{"formula": "Li1 Ni1 O2", "sg": "I4₁/amd", "case": "(001)-oriented surface, 4.2 Å slab", "xc": "DFT-PBE", "surface energy γ [J/m²]": 1.14}
{"formula": "zinc-blende GaN", "case": "(110)-oriented surface, 9.7 Å slab", "xc": "BLYP", "remark": "doubtful: it includes the strain energy of another functional's geometry", "surface energy γ [J/m²]": 1.52}
{"formula": "NiAs-type PtSb", "sg": "P6₃/mmc", "case": "(11-20)-oriented surface, 4.2 Å slab", "xc": "DFT-PBE", "surface energy γ [J/m²]": 0.37}
{"formula": "LaFeSi", "sg": "P4/nmm", "case": "(100) surface, 8.1 Å film", "xc": "r2SCAN+rVV10", "remark": "doubtful: it includes the strain energy of another functional's geometry", "surface energy γ [J/m²]": 1.65}
{"formula": "CoNiCu", "sg": "P3m1", "case": "(11-20) surface, 4.9 Å film", "xc": "PET-OMat-S (machine-learned potential)", "surface energy γ [J/m²]": 2.18}
{"formula": "SrZnNF", "sg": "P4/nmm", "case": "(100) surface, 5.5 Å film", "xc": "PET-MAD-S 1.6 (machine-learned potential)", "surface energy γ [J/m²]": 0.88}
{"formula": "Al2 N1 P1", "sg": "P3m1", "case": "(11-20)-oriented surface, 3.5 Å slab", "xc": "DFT-r2SCAN", "surface energy γ [J/m²]": 0.43}
{"formula": "Sc2InN3", "sg": "Immm", "case": "(010) surface, 9.2 Å film", "xc": "PET-MAD-S 1.6 (machine-learned potential)", "surface energy γ [J/m²]": 1.21}
{"formula": "Ta", "sg": "Im-3m", "case": "(001) surface, 9.8 Å film", "xc": "DFT-PBEsol", "surface energy γ [J/m²]": 2.78, "measured": "Ta (bcc, Im-3m): mean surface energy = 2.9 J/m² (value for 0 K)"}
{"formula": "hexagonal CsMgCl3", "sg": "P63/mmc", "case": "(11-20) surface, 7.4 Å film", "xc": "DFT-PBEsol", "remark": "doubtful: it includes the strain energy of another functional's geometry", "surface energy γ [J/m²]": 0.19}
{"formula": "N3 Nb1 Ta2", "sg": "P-62m", "case": "(10-10)-oriented surface, 13.5 Å slab", "xc": "PET-OMat-S (machine-learned potential)", "surface energy γ [J/m²]": 2.81}
{"formula": "WMo2", "sg": "Fmmm", "case": "(100) surface, 7.8 Å film", "xc": "PET-OMAD-S (machine-learned potential)", "surface energy γ [J/m²]": 3.85}
{"formula": "polar orthorhombic HfO₂", "sg": "Pca2₁", "case": "(100)-oriented surface, 7.8 Å slab", "xc": "DFT-PBE", "remark": "doubtful: it includes the strain energy of another functional's geometry", "surface energy γ [J/m²]": 1.24}
{"formula": "Hf1 Si4 Ti1", "sg": "Amm2", "case": "(010)-oriented surface, 3.6 Å slab", "xc": "DFT-PBE", "surface energy γ [J/m²]": 1.93}
{"formula": "Mo2 W3", "sg": "Fmmm", "case": "(010)-oriented surface, 6.7 Å slab", "xc": "RPBE", "remark": "doubtful: it includes the strain energy of another functional's geometry", "surface energy γ [J/m²]": 3.16}
{"formula": "CuPt-ordered InGaSb₂", "sg": "R3m", "case": "(11-20)-oriented surface, 6.7 Å slab", "xc": "DFT-r2SCAN", "surface energy γ [J/m²]": 0.49}
{"formula": "Al2 As1 P1", "sg": "R3m", "case": "(11-20)-oriented surface, 7.9 Å slab", "xc": "DFT-PBEsol", "surface energy γ [J/m²]": 0.87}
{"formula": "YScN2", "sg": "P4/mmm", "case": "(110) surface, 7.0 Å film", "xc": "PW91", "remark": "doubtful: it includes the strain energy of another functional's geometry", "surface energy γ [J/m²]": 0.92}
{"formula": "Nb1 P2 Ta1", "sg": "Imm2", "case": "(100)-oriented surface, 9.9 Å slab", "xc": "DFT (LDA)", "remark": "doubtful: it includes the strain energy of another functional's geometry", "surface energy γ [J/m²]": 3.13}
{"formula": "In2 N4 Sc1 Y1", "sg": "C2/m", "case": "(010)-oriented surface, 6.7 Å slab", "xc": "MACE-MPA-0+D3(BJ) (machine-learned potential)", "surface energy γ [J/m²]": 2.04}
{"formula": "CsCl-type ScRu", "case": "(110)-oriented surface, 13.4 Å slab", "xc": "PET-OMAD-S (machine-learned potential)", "surface energy γ [J/m²]": 2.02}
{"formula": "rock-salt TiN", "sg": "Fm-3m", "case": "(001)-oriented surface, 14.7 Å slab", "xc": "DFT-PBE", "remark": "doubtful: it includes the strain energy of another functional's geometry", "surface energy γ [J/m²]": 1.33}
{"formula": "B4 Cr1", "sg": "Immm", "case": "(110)-oriented surface, 9.7 Å slab", "xc": "MACE-MPA-0 (machine-learned potential)", "surface energy γ [J/m²]": 2.39}
{"formula": "AlB2-type TiB₂", "sg": "P6/mmm", "case": "(11-20)-oriented surface, 10.6 Å slab", "xc": "DFT-PBEsol", "surface energy γ [J/m²]": 4.46}